Crystal	Symmetry	System	Method	Remark	E_form [eV atom⁻¹]
CuInV	#129	-	optB88-vdW	doubtful: it includes the strain energy of another functional's geometry	0.11
CaH₆MgSr	#156	superlattice with 1/1 periodicity	LDA	-	-0.58
HgP₂	#194	-	r2SCAN	doubtful: it includes the strain energy of another functional's geometry	0.05
NbPd₆Ta	#11	superlattice with 2/2 periodicity	SOGGA	-	-0.49
TeTi₃	#63	-	MS-B86bl	doubtful: it includes the strain energy of another functional's geometry	-0.36
CuIn₂Ni₅	#166	-	PET-OMat-S (machine-learned potential)	-	-0.04
Au₄FeNi₂Ru	#99	superlattice with 2/2 periodicity	PET-OMat-S (machine-learned potential)	-	0.12
Al₂CdTi	#123	-	HSE06	-	-0.25
Hf₂NZn	#166	-	MS0	doubtful: it includes the strain energy of another functional's geometry	-0.99
Ti2C	P-3m1	-	optB88-vdW	doubtful: it includes the strain energy of another functional's geometry	-0.69
Hf3Zr3MnInBi	P3	2 + 2 superlattice	PBEsol	-	-0.25
In₂Rh	#123	-	vdW-DF-cx	-	-0.26